Simulation summary

- YbPd2SiP (I4mm): r2SCAN lightness in the CIE L*a*b* color space 73, a* coordinate in CIELAB color space 2, b* 8, CIE 1976 a,b chroma 8
- Cr5 Os1 (P4/mmm): r2SCAN atomic volume 13 Å^3/atom
- ordered Hf3In0.5Al0.5 (P4/mmm): r2SCAN rigidity modulus 67.3 GPa, Young's modulus E 168 GPa, negative ratio of transverse to axial strain 0.25, density 12.1 g cm⁻³, hydrostatic bulk modulus 111 GPa, elastic anisotropy index Aᵁ 0.54
- La4C5Cl2 (C2/m): r2SCAN density of electronic states at ε_F 0.36 per eV per atom